DFT results

the aqueous cleavage of the Si-N bond of Si(NH2)F2-NHSiH3 (a cluster model of silicon nitride) by water (helped by NH3), 3 further explicit waters, etchant at 1 mol/L, associative path; r2SCAN-D4/SMD//B3LYP-D4 (remark: this method missed its lab check; in ωB97M-V/SMD it lies below a neighboring minimum, so is no barrier from that side); Gibbs energy of the fourth transition state relative to the separated reactants (H transfer, 25 °C) -17.4 kJ/mol; Gibbs energy of the fifth transition state relative to the separated reactants (H transfer, 25 °C) -22.7 kJ/mol
the aqueous oxidation of the Si-Si bond of SiF3-SiF3 (a cluster model of silicon) by peracetic acid, 3 further explicit waters, etchant at 1 mol/L, multistep oxidation; r2SCAN-D4/SMD//B3LYP-D4 (remark: this method missed its lab check; no saddle was found, so a constrained structure stands in for it); Gibbs energy of the fourth transition state relative to the separated reactants (Si-O breaks and H transfer, 25 °C) -13.2 kJ/mol
aqueous cleavage of the Si-O bond of the silicon oxynitride cluster model Si(NH2)2(OH)-OSiH3 by HF with HCl, associative reaction path, 1 M etchant as a preformed complex, 3 added explicit waters; ωB97M-V/SMD//B3LYP-D4 (remark: this method missed its lab check); Gibbs energy of the fourth transition state relative to the separated reactants (Si-O forms, 25 °C) -92.6 kJ/mol; Gibbs energy of the fourth intermediate relative to the separated reactants (adduct, 25 °C) -108.2 kJ/mol; Gibbs energy of the fifth intermediate relative to the separated reactants (adduct, 25 °C) -90.2 kJ/mol; Gibbs energy of the sixth intermediate relative to the separated reactants (adduct, 25 °C) -82.6 kJ/mol; Gibbs energy of the seventh transition state relative to the separated reactants (Si-O breaks, 25 °C) -79.1 kJ/mol; Gibbs energy of the product complex relative to the separated reactants (25 °C) -104.8 kJ/mol
acid attack by aqueous H3O⁺ on the silicon nitride model cluster SiF3-NHSi(NH2)3 with hydrolysis of its Si–N bond, 3 additional explicit H₂O, etchant at 1 mol L⁻¹, associative reaction path; PBE0-D3(BJ)/SMD//B3LYP-D4 (remark: this method missed its lab check); Gibbs energy of the fourth transition state relative to the separated reactants (Si-N breaks, 25 °C) -28.6 kJ/mol; Gibbs energy of the product complex relative to the separated reactants (25 °C) -65.5 kJ/mol